polar orthorhombic hafnium(IV) oxide (Pca21, No. 29), W-for-Hf substitution by HSE06 (remark: some electrons of W_Hf(-6) may be the host's own; W_Hf(-6) may not be converged; the host may rearrange around W_Hf(-6); shallow levels aren't counted) => most negative stable charge state -6 e